{"compound": "Mo2S2TeSe", "space_group": "R3m", "system": "superlattice with 1/1 periodicity", "method": "r²SCAN+rVV10", "bulk modulus [GPa]": 53}
{"compound": "HfCrN2", "space_group": "P-3m1", "method": "PET-OMat-S (machine-learned potential)", "bulk modulus [GPa]": 223}
{"compound": "HfZrGeSiO8", "space_group": "I-4", "system": "superlattice with 1/1 periodicity", "method": "MACE-MPA-0 (machine-learned potential)", "bulk modulus [GPa]": 216}
{"compound": "Pb2Sn2SeSTe2", "space_group": "P4/mmm", "system": "superlattice with 1/1 periodicity", "method": "PET-MAD-S 1.6 (machine-learned potential)", "bulk modulus [GPa]": 45}